Computed values

## Sc2CuS3Se (P-6m2), Br substituting for Se, 1 in 4
PBE+D3(BJ) results
substitution energy: 0.41 eV